Simulation summary

| crystal | space group | system | method | remark | result |
|---|---|---|---|---|---|
| BaNiO3 | P63cm | temperature: 300, grain: 20, mass of: Ba, mass: 24.0 | Boltzmann equation in r2SCAN, with Ba's mass set to 24 | - | orientation-averaged phonon thermal conductivity at 300 K from the Boltzmann transport equation using r²SCAN and a modified mass for one element 12.17 W m⁻¹ K⁻¹; largest eigenvalue of κ<sub>lat</sub> (r2SCAN, phonon BTE, T = 300 K, one element's mass altered) 28.26 W m⁻¹ K⁻¹; r2SCAN BTE phonon thermal conductivity κ<sub>ph</sub> in the direction of poorest heat conduction at 300 K, with one element assigned a different mass 4.12 W m⁻¹ K⁻¹; r2SCAN-BTE phonon thermal conductivity anisotropy factor (highest/lowest direction) at 300 K after changing the atomic mass of one element 6.86; κ<sub>lat</sub> (avg., isotopically pure, 300 K, r2SCAN-BTE, mass of one element modified) 12.56 W m⁻¹ K⁻¹; average phonon linewidth-to-frequency ratio at 300 K from the r2SCAN Boltzmann transport equation with the mass of one element modified 1.49 % |
| Cs<sub>2</sub>TeOF<sub>4</sub> | Cmcm | - | r2SCAN+rVV10 | - | total magnetic moment per atom 0.00 μ_B/atom |
| ordered Mg<sub>0.25</sub>Hg<sub>0.75</sub>Te | P-43m | - | r²SCAN | - | shear modulus of elasticity 14 GPa; Young modulus 37 GPa |
| Ca<sub>5</sub>Sb<sub>2</sub>Te<sub>2</sub> | C2/m | temperature: 300 | HSE06 | - | κ<sub>L</sub>,c (300 K, BTE, HSE06) 1.56 W m⁻¹ K⁻¹ |
| indium sulphide | R-3c | - | AMSET without the carriers' screening of phonons (r2SCAN's bands fitted to HSE06's, with spin-orbit coupling) | - | ratio of POP to total scattering rate for holes in the pristine crystal at T = 600 K 99 %; p-type power factor anisotropy at 600 K (AMSET, best-axis peak over worst-axis value at the same doping) 2.0; doping-optimised p-type AMSET power factor along the most favourable axis at 600 K 16.3 μW/(cm K²); electrical conductivity σ computed with AMSET for 10¹⁹ cm⁻³ hole doping at 600 K 7 S/cm; AMSET carrier mobility at a p-type doping level of 10¹⁹ cm⁻³ and T = 600 K 5 cm2/V·s |
| AlTiFe<sub>2</sub> | Fm-3m | - | r²SCAN | - | formation energy per atom -0.26 eV atom⁻¹ |
| TiLiO<sub>2</sub> | I4<sub>1</sub>/amd | - | r2SCAN+rVV10, from the Fermi surface | - | direction-averaged plasma frequency 2.86 eV |
| Ti2AlB2 | Cmmm | - | r²SCAN | - | total magnetic moment per atom 0.00 μ_B/atom |
| Lu2ZrO5 | C2/c | (10-1) surface | r²SCAN | may be polar | specific surface energy 1.95 J m⁻² |
| LiNbO3-type ZnSnO3 | R3c | temperature: 300, mass of: Zn, mass: 6.9 | Boltzmann equation in r2SCAN, with Zn's mass set to 6.9 | - | orientation-averaged phonon thermal conductivity at 300 K from the Boltzmann transport equation using r²SCAN and a modified mass for one element 11.97 W m⁻¹ K⁻¹; largest eigenvalue of κ<sub>lat</sub> (r2SCAN, phonon BTE, T = 300 K, one element's mass altered) 12.82 W m⁻¹ K⁻¹; r2SCAN BTE phonon thermal conductivity κ<sub>ph</sub> in the direction of poorest heat conduction at 300 K, with one element assigned a different mass 11.54 W m⁻¹ K⁻¹; r2SCAN-BTE phonon thermal conductivity anisotropy factor (highest/lowest direction) at 300 K after changing the atomic mass of one element 1.11; κ<sub>lat</sub> (avg., isotopically pure, 300 K, r2SCAN-BTE, mass of one element modified) 12.16 W m⁻¹ K⁻¹; average phonon linewidth-to-frequency ratio at 300 K from the r2SCAN Boltzmann transport equation with the mass of one element modified 1.85 % |
| MoInO<sub>3</sub> | P-1 | - | r2SCAN+U | - | calculated smallest direct band-gap energy E<sub>g</sub>,dir 1.61 eV |
| Ca3Hf2O7 | Cmc21 | - | r²SCAN | - | total magnetic moment per atom 0.00 μ_B/atom |
| Sn<sub>2</sub>OF<sub>5</sub> | C2/m | - | HSE06 | - | calculated band gap 3.27 eV |
| wolframite indium orthoniobate | - | - | r2SCAN, without spin-orbit coupling, over all directions | - | average electron effective mass 1.61 mₑ |
| Zn<sub>2</sub>Ta | P6<sub>3</sub>/mmc | - | r²SCAN | - | formation energy per atom -0.16 eV atom⁻¹ |
| ErB2C2 | P4/mbm, tetragonal | (001)-oriented surface | r²SCAN | - | WF 3.45 eV |
| Ba<sub>2</sub>Si<sub>5</sub>N<sub>8</sub> | Pmn2<sub>1</sub> | - | r2SCAN, of the electrons alone, at long wavelengths | - | Δn 0.018; RI 2.146 |
| IrF4 | Fdd2 | - | r²SCAN | - | shear modulus of elasticity 19 GPa; Young modulus 49 GPa |
| Ga<sub>2</sub>Ag<sub>4</sub>Na | I4/mmm | (1 0 0) facet | r²SCAN | - | specific surface energy 0.77 J m⁻² |
| CoMgF<sub>6</sub> | R-3 | - | Boltzmann equation in r2SCAN+U | - | wave-like tunneling fraction of the lattice thermal conductivity at 300 K from the Boltzmann transport equation with r2SCAN+U 3.98 %; average phonon linewidth-to-frequency ratio at 300 K from the Boltzmann transport equation with r2SCAN+U 2.07 % |
| MgCN2 | R-3m | - | r²SCAN | - | volume per atom 10.8 A^3/atom |
| ordered AgIn<sub>0.5</sub>Ga<sub>0.5</sub>O<sub>2</sub> | C2/m | wavelength: 355, thickness: 2000, diameter: 80, bias: 5, gap: HSE06, bands: semilocal | a photodiode's simulation (drift-diffusion, with HSE06's gap and AMSET on r2SCAN's bands) | - | photodiode cut-off frequency 4.21 GHz; quantum efficiency at a wavelength of 355 nm 89 %; η × f<sub>3dB</sub> 3.74 GHz; saturation current density J<sub>sat</sub> 520.6 A/cm² |
| PtFe<sub>5</sub> | Cmmm | - | r²SCAN | - | formation energy per atom -0.16 eV atom⁻¹ |
| MoMgLa<sub>2</sub>O<sub>6</sub> | P-1 | - | r2SCAN+U | - | bulk modulus B 152 GPa |
| CuSiAsS | R3m | (0001) surface | r2SCAN+rVV10 | may be polar | specific surface energy 0.60 J m⁻² |
| V<sub>3</sub>Ti<sub>4</sub> | P2<sub>1</sub>/m | - | r²SCAN | - | maximum local magnetic moment 2.06 Bohr magnetons; magnetization 0.00 T; abs(P(E<sub>F</sub>)) 0.00 % |
| dihafnium silicide | I4/mcm | (1 1 2) facet | r²SCAN | - | specific surface energy 2.39 J m⁻² |
| ZnCu<sub>2</sub>SiTe<sub>2</sub>S<sub>2</sub> | C2 | - | Boltzmann equation in r2SCAN+rVV10 | - | wave-like tunneling fraction of the lattice thermal conductivity at 300 K from the Boltzmann transport equation with r2SCAN 1.21 %; maximum-to-minimum directional phonon thermal conductivity ratio at 300 K from vdW-corrected r²SCAN 1.08; vdW-corrected r2SCAN phonon thermal conductivity κ<sub>ph</sub> in the direction of poorest heat conduction at 300 K 5.88 W m⁻¹ K⁻¹; mean fractional phonon linewidth ⟨Γ/ω⟩ at T = 300 K from vdW-corrected r²SCAN 2.1 %; average κ<sub>L</sub> at 300 K (BTE, r2SCAN) 6.14 W m⁻¹ K⁻¹ |
| Zr4Zn2O | Fd-3m | - | r²SCAN | - | plasma frequency anisotropy ω<sub>p</sub>,mid/ω<sub>p</sub>,max along the principal axes 1; solar absorptance α<sub>s</sub> (flat surface) 44 %; visible light transmission (VLT) at 10 nm film thickness 23 %; −ε<sub>1</sub>/ε<sub>2</sub> at 633 nm 0.00; reflectivity at 633 nm 49 %; 633 nm reflectivity contrast between light polarizations 0 points |
| Pt4SeS3 | P-4m2 | - | HSE06 | - | calculated smallest direct band-gap energy E<sub>g</sub>,dir 1.56 eV |
| Ni<sub>9</sub>MgLa<sub>2</sub> | R3m | - | r²SCAN | - | density ρ 8.04 g/cm^3; energy above the convex hull of competing phases 4 meV/atom; cohesive energy per atom 4.52 eV atom⁻¹; DOS at the Fermi level 0.72 per eV per atom |
| Hf<sub>3</sub>Si<sub>2</sub> | P4/mbm | - | Ziman's formula (on r2SCAN's electron-phonon coupling, with PBEsol's spin-orbit correction) | - | relative increase in electron-phonon resistivity with temperature at 300 K in r²SCAN (spin-orbit correction included, if any) 0.371 % per K |